DFT results

[r²SCAN] wurtzite GaP (P63mc), at 4 GPa (remark: doubtful): electron effective mass m* = 0.32 mₑ [experimental value: GaP (zincblende, F-43m) at ambient pressure: electron mass = 0.35 m_e (X minimum)]
[PBEsol] Cu2BiAlSe4 (copper bismuth aluminum selenide) (No. 121): atomic volume = 24.0 Å^3/atom
[HSE06+D3] Al6Se5S (P3m1), -1.5% biaxial strain in the (0001) plane: electron effective mass m* = 0.52 mₑ
[HSE06+BSE] elpasolite Cs2KGaF6, +3% uniaxial deformation along [001]: ground-state direct-exciton binding energy = 1.808 eV, energy of the lowest optically active exciton = 7.037 eV, refractive index at 589 nm including excitonic effects = 1.546
[HSE06] Au1 Fr1 K1 Na1 Te2 (No. 156), in the FrKAgAuTe2 lattice: calculated minimum direct band gap = 0.226 eV
[r²SCAN] YSc2InC (yttrium scandium indium carbide) (No. 123): calculated density = 4.962 g/cm³, ⟨dNN⟩ = 2.511 angstrom, a-axis length = 4.587 angstrom, lattice parameter c = 4.861 angstrom, mean bond length between the In site and its 12 nearest neighbours = 3.309 angstrom
[r²SCAN] ordered Hg0.5Cd0.5Te (No. 115): elastic stiffness coefficient c33 = 50.84 GPa, elastic stiffness coefficient c44 = 19.76 GPa, νH = 0.345, isotropic aggregate VP = 2.972 km s⁻¹, isotropic aggregate VS = 1.444 km s⁻¹, θD from the mean sound velocity = 147.1 K
[MACE-MPA-0 (machine-learned potential)] WPt5 (P4/mmm), on the lattice of CrPt5: shear modulus (VRH average) = 89.04 GPa, Hill Young's modulus EH = 244.3 GPa, elastic stiffness coefficient c11 = 462.1 GPa, elastic stiffness coefficient c12 = 227.7 GPa, elastic stiffness coefficient c13 = 266.5 GPa, elastic stiffness coefficient c33 = 409.0 GPa
[r²SCAN] Ta-W compound TaW7 (No. 12), -0.8% uniaxial deformation along [100]: density of states within about 0.2 eV of the Fermi energy = 0.346 states/eV per atom, strain energy per atom = 1.243 meV atom⁻¹, uniaxial stress σ (positive in tension) = -2.964 GPa
[PBEsol] SrYLuF8 (C2/c): heat of formation = -4.05 eV per atom
[M08-SO] zinc blende BeTe, -2.4% uniaxial deformation along [110]: calculated bandgap = 4.06 eV [experimental value: unstrained BeTe (F-43m): band gap = 2.8 eV (indirect)]
[r²SCAN] ordered Zr3Al0.5Ga0.5N (No. 38): density of states within about 0.2 eV of the Fermi energy = 0.527 states/eV per atom
[r²SCAN] CrNi6Sb (chromium nickel antimonide) (No. 123), +1.6% uniaxial deformation along [110]: density of states within about 0.2 eV of the Fermi energy = 0.941 states/eV per atom, spin polarization ratio near the Fermi energy = 35.50 %, largest on-site spin moment = 2.624 μ_B
[r2SCAN+rVV10] Mo-Ni compound MoNi3 (No. 166): heat of formation = 0.19 eV per atom
[r²SCAN] Mg-Ti-Co compound MgTi3Co4 (No. 166) (remark: doubtful): density of states within about 0.2 eV of the Fermi energy = 0.329 states/eV per atom, spin polarization ratio near the Fermi energy = 85.99 %, largest on-site spin moment = 1.179 μ_B
[PET-OMat-S (machine-learned potential)] ordered Mg0.25Cd0.75Se0.25Te0.75 (No. 156), -2.4% biaxial strain parallel to (0001): strain energy per atom = 8.310 meV atom⁻¹, mean biaxial stress (tension positive) = -1.663 GPa
[HSE06] Zr-Ni-Zn compound Zr3Ni4Zn2 (No. 12): calculated bandgap = 0.00 eV
[r2SCAN+SOC] La4Au3Ga (Pmm2): density of states within about 0.2 eV of the Fermi energy = 0.846 states/eV per atom
[r²SCAN] Zr-Ga-Ni compound ZrGaNi6 (No. 123): heat of formation = -0.32 eV per atom
[PBEsol] Ni-Cu compound Ni5Cu (No. 187): heat of formation = 0.03 eV per atom
[EAM (force field)] Fe2Pd3Ni3 (Pmmm): atomic volume = 12.8 Å^3/atom
[r²SCAN] Ti6NbAl5 (P2/m), at 12 GPa: a-axis length = 4.611 angstrom, lattice constant b = 5.792 angstrom, lattice parameter c = 6.807 angstrom, calculated density = 4.742 g/cm³, ⟨dNN⟩ = 2.703 angstrom, min. Nb–1NN distance = 2.718 angstrom
[BEEF-vdW] BaTa3O8 (barium tantalum oxide) (No. 12): density of states within about 0.4 eV of the Fermi energy = 0.412 states/eV per atom
[PET-MAD-S 1.6 (machine-learned potential)] Cs3In3Sb2 (cesium indium antimonide) (No. 166) (remark: without LO-TO splitting): ω_max(Γ) = 144 cm⁻¹
[r2SCAN+rVV10+SOC] C10F8N2 (P21/c): atomic volume = 12.7 Å^3/atom
[vdW-DF-cx] anti-Ruddlesden–Popper Ca4As2O: electron effective mass m* = 0.26 mₑ
[r²SCAN] PbCd3S4 (lead cadmium sulfide) (No. 6): heat of formation = -0.68 eV per atom
[PBEsol] HfZrTaS6, sheet, +2.4% biaxial strain in its plane: density of states within about 0.2 eV of the Fermi energy = 0.366 states/eV per atom, strain energy per atom = 12.32 meV atom⁻¹, average in-plane stress (tensile positive) = 2.252 N/m
[SOGGA] Ti6C (P-31m): heat of formation = -0.23 eV per atom
[HSE06+D3] alpha-CO, at 1.5 GPa: calculated minimum direct band gap = 7.614 eV
[rev-vdW-DF2] cinnabar (HgS), +1.5% shear, axes [1-100] and [11-20]: electron effective mass m* = 0.76 mₑ [experimental value: unstrained HgS (sphalerite, F-43m): electron mass = 0.045 m_e]
[LDA] Hg-Sc-Au compound HgScAu (No. 194): density of states within about 0.4 eV of the Fermi energy = 0.564 states/eV per atom